DFT results

1. MoCr5V (P2_1/m, no. 11): DFT-PBEsol D(E) averaged from about 0.4 eV below to about 0.4 eV above EF 0.659 states/eV per atom, ΔH_mix relative to VMo6 (R-3m) and VCr6 (R-3m) 38.99 meV/atom
2. W2VGe3Si3 (I4mm, no. 107): DFT-r2SCAN volume per atom 14.0 Å^3/atom
3. LiGaI4 (I-4), Al substituting for Ga, 1 in 5: GAM calculated width of the largest electronic gap close to EF 2.864 eV, calculated electronic gap between occupied and empty levels 2.864 eV
4. Fe4Ni3Pt3Cu2 (I4/mmm): GAM D(E) averaged from about 0.4 eV below to about 0.4 eV above EF 0.732 states/eV per atom, electron spin polarization in an energy window around EF -55.05 %, largest atomic spin magnetic moment 2.970 Bohr magnetons
5. ordered Ta0.5Nb0.5N (P-6m2, no. 187), (11-20) surface, 7.3 Å film: DFT-PBEsol D(E) averaged from about 0.2 eV below to about 0.2 eV above EF 0.530 states/eV per atom
6. Al3Sc4N7 (Cm, no. 8), neutral Sc vacancy (site 2 of 4), 42-atom cell, from the pure elements: DFT-r2SCAN formation energy E_f 9.44 eV
7. Al2NP (P3m1, no. 156), substitutional O on the P site (site 2 of 2), 1 in 8: DFT-r2SCAN (remark: doubtful) total spin magnetic moment of the cell 0.221 Bohr magnetons, largest atomic spin magnetic moment 0.011 Bohr magnetons
8. TiPt2Al4 (R-3m), (10-11) surface, 10.9 Å film: PBEsol+SOC magnetic moment per atom 0.01 μB/atom